Computed values

ωB97M-V//ωB97X-D3(BJ) gives gaseous P(tBu)⁺ (rearranged, cation of: (tert-butyl)phosphorus) a spin multiplicity of the ground state of 2.

ωB97M-V//ωB97X-D3(BJ) gives gaseous NiBr(NH2)⁺ (cation of: amidobromonickel) (remark: a ground state's spin is unsure; spin-contaminated) a spin multiplicity of the ground state of 2.

ωB97M-V//ωB97X-D3(BJ) gives gaseous CoF⁺ (cation of: cobalt monofluoride) a spin multiplicity of the ground state of 4.

ωB97M-V//ωB97X-D3(BJ) gives gaseous IrBr4⁻ (anion of: iridium tetrabromide) a spin multiplicity of the ground state of 3.

ωB97M-V//ωB97X-D3(BJ) gives gaseous Co(SiH3)(CO)2⁺ (rearranged, cation of: dicarbonyl(silyl)cobalt) a spin multiplicity of the ground state of 2.

ωB97M-V//PBE0-D3(BJ) predicts that gaseous Pt(OAc)2 has a ground-state spin multiplicity of 1.

ωB97M-V//ωB97X-D3(BJ) predicts that gaseous IrHF⁻ (anion of: fluorohydridoiridium) has a spin multiplicity of the ground state of 3.

ωB97M-V//ωB97X-D3(BJ) gives gaseous SnOF⁻ (anion of: fluorooxotin) a spin multiplicity of the ground state of 1.

ωB97M-V//ωB97X-D3(BJ) predicts that gaseous MoCp2Br⁺ (cation of: bromobis(cyclopentadienyl)molybdenum) (remark: a ground state's spin is unsure) has a spin multiplicity of the ground state of 1.

ωB97M-V//ωB97X-D3(BJ) predicts that gaseous ZrEt (name: ethylzirconium) (remark: a ground state's spin is unsure) has a spin multiplicity of the ground state of 2.

ωB97M-V//ωB97X-D3(BJ) gives gaseous MoCp(CO)2⁻ (anion of: dicarbonyl(cyclopentadienyl)molybdenum) a spin multiplicity of the ground state of 1.

ωB97M-V//ωB97X-D3(BJ) predicts that gaseous ScMe2⁻ (anion of: dimethylscandium) has a spin multiplicity of the ground state of 1.

ωB97M-V//ωB97X-D3(BJ) predicts that gaseous Bi(SH)⁻ (anion of: (sulfanyl)bismuth) has a spin multiplicity of the ground state of 2.

ωB97M-V//ωB97X-D3(BJ) predicts that gaseous RuCp(dmpd)⁻ (rearranged, anion of: (cyclopentadienyl)(2,4-dimethylpentadienyl)ruthenium) (remark: the ion is at best metastable) has a spin multiplicity of the ground state of 2.

ωB97M-V//ωB97X-D3(BJ) predicts that gaseous GaMe(SMe)⁺ (cation of: (methanethiolato)(methyl)gallium) has a spin multiplicity of the ground state of 1.

ωB97M-V//ωB97X-D3(BJ) predicts that gaseous AlMe(tBu)⁺ (cation of: (tert-butyl)(methyl)aluminium) has a spin multiplicity of the ground state of 1.

ωB97M-V//ωB97X-D3(BJ) predicts that gaseous Co(OAc)2 (name: bis(acetato)cobalt) has a spin multiplicity of the ground state of 4.

ωB97M-V//PBE0-D3(BJ) predicts that gaseous WO (remark: spin-orbit coupling is treated only roughly; a ground state's spin is unsure) has a ground-state spin multiplicity of 3.

ωB97M-V//ωB97X-D3(BJ) gives gaseous TiMe (name: methyltitanium) a spin multiplicity of the ground state of 4.

ωB97M-V//ωB97X-D3(BJ) predicts that gaseous WF4 (name: tungsten tetrafluoride) has a spin multiplicity of the ground state of 1.

ωB97M-V//ωB97X-D3(BJ) gives gaseous Mo(CH3C(CH2)(CH3)N)((CH3)3CN)(N(CH3)2)2 (remark: a species has a lower, rearranged form) a ground-state spin multiplicity of 2.

ωB97M-V//ωB97X-D3(BJ) gives gaseous GeH2Br⁺ (cation of: bromogermyl radical) a spin multiplicity of the ground state of 1.

ωB97M-V//ωB97X-D3(BJ) predicts that gaseous FeF3⁻ (anion of: iron trifluoride) has a spin multiplicity of the ground state of 5.

ωB97M-V//ωB97X-D3(BJ) gives gaseous Ga(C5Me5)Me⁺ (cation of: methyl(pentamethylcyclopentadienyl)gallium) a spin multiplicity of the ground state of 1.

ωB97M-V//ωB97X-D3(BJ) predicts that gaseous Si(CH2)(CH3)(N(CH3)2)2 has a ground-state spin multiplicity of 2.

ωB97M-V//ωB97X-D3(BJ) predicts that gaseous MoOClI⁻ (anion of: chloroiodooxomolybdenum) has a spin multiplicity of the ground state of 2.

ωB97M-V//PBE0-D3(BJ) gives gaseous In(thd) (thd: 2,2,6,6-tetramethyl-3,5-heptanedionato) a ground-state spin multiplicity of 1.

ωB97M-V//PBE0-D3(BJ) gives gaseous In(NH2) a ground-state spin multiplicity of 1.

ωB97M-V//ωB97X-D3(BJ) predicts that gaseous Fe(C4H6)⁺ (cation of: (butadiene)iron) has a spin multiplicity of the ground state of 4.

ωB97M-V//ωB97X-D3(BJ) predicts that gaseous ICl2⁺ (cation of: iodine dichloride) has a spin multiplicity of the ground state of 1.

ωB97M-V//ωB97X-D3(BJ) gives gaseous TaH2F2⁺ (cation of: difluorodihydridotantalum) a spin multiplicity of the ground state of 1.

ωB97M-V//PBE0-D3(BJ) predicts that gaseous Rh(allyl)(C2H4)2 has a ground-state spin multiplicity of 1.